Computed values

## Al(MeCp)(CH3) adsorbed on Al-terminated D023-ZrAl3(110)
r2SCAN+rVV10//rev-vdW-DF2 results
remark: the same calculation in rev-vdW-DF2 missed its lab check; some starts fell apart, so it may be short-lived
E_form (ref. Al(s), CH4(g), H2(g)): 6.50 eV

## H adsorbed at the Ni termination of δ-Ni2Si(100) (b < a < c axis convention) in the presence of 2.9 pre-adsorbed CH2CHCH2 per nm², 1.05 nm² cell
RPBE//rev-vdW-DF2 results
remark: the same calculation in rev-vdW-DF2 missed its lab check on clean surfaces
ΔE_form, H2(g) reference: -0.12 eV
change in E_ads with respect to the pristine surface (positive = less strongly bound): 0.06 eV

## OOH adsorbed on Ru(0001) precovered with 1.9 (EtCp) per nm², 1.59 nm² cell
r2SCAN+rVV10//rev-vdW-DF2 results
remark: the same calculation in rev-vdW-DF2 missed its lab check on clean surfaces; an adsorbed state may be short-lived
E_f (vs. H2O(g), H2(g)): 2.76 eV

## O_i in a-Ga2O3, at a site where it rests at charge 0 as a peroxide ion, with O bonded to Ga at 1.95 Å, Ga at 1.97 Å, and O bonded to Ga at 1.91 Å, Ga at 2.03 Å, Fermi level at the conduction band minimum, against ½O2
HISS results
remark: a learned potential made the glass; not checked against measurements, and a related check on crystals missed; one site in one model; includes a lasting rearrangement of the glass
E_f (q = -2): -3.26 eV

## chlorine interstitial defect in a-In-Ga-O, In/Ga = 2/1, at a site where it rests at charge -1 as a chloride ion, with Cl bonded to Ga at 2.28 Å, In at 2.78 Å, In at 2.86 Å, Fermi level at the conduction band minimum, against ½Cl2
HSE results
remark: a learned potential made the glass; not checked against measurements; one site in one model
E_f (q = -1): -0.20 eV

## BF2/Ir(100) adsorption system
RPBE//rev-vdW-DF2 results
remark: the same calculation in rev-vdW-DF2 missed its lab check
energy of formation from HF(g), BH3(g) and H2(g): -3.24 eV

## interstitial Cl near the interface of HfO2/SiO2 on Si(001) (model 2), 1.7 Å into the amorphous SiO2 from interface 4, the lower (001) face of Si against SiO2, bonded to 1 Si at charge +1, bonded to 1 Hf + 1 Si at charge -1, Fermi level at the VBM of Si, against Cl2 molecules
HISS results
remark: one site in one model; its rebonding leaves an atom further out short of a bond; not checked against measurements
E_f (q = 0): -0.67 eV

## Cl-for-O substitution in amorphous Ga-Zn oxide with 2 Ga to every 1 Zn, at an O site originally bonded to Ga at 1.82 Å, Ga at 1.84 Å, Zn at 1.95 Å, Fermi level at the conduction band minimum, against ½Cl2 and ½O2
HSE06 (relaxed in HSE06) results
remark: a learned potential made the glass; not checked against measurements; one site in one model
E_f (q = +1): 2.68 eV